Calculated properties

SevenNet-l3i5 (machine-learned potential) predicts that YScInGaN4 [P2/m] (remark: doubtful: the cell and its end members may not have kept one structure) has a mixing enthalpy with respect to P2/m YScIn2N4 and P2/m YScGa2N4 of 40.43 meV/atom.